Formula; System; Method; Bader charge of O (ground state) [e]; Bader charge of O (with the core hole, counting its charge) [e]
monoclinic HfO2(-111) hydroxylated to 2.3 bridged and 2.3 terminal OH groups/nm²; "surface O atom (bonded to 3 Hf, and to In of the adsorbate; 1.4 Å below the adsorbate-free surface's top heavy atom) beside intact adsorbed InCl3, coverage 0.76 per nm²"; r2SCAN on r2SCAN+rVV10 geometries; -1.32; -0.82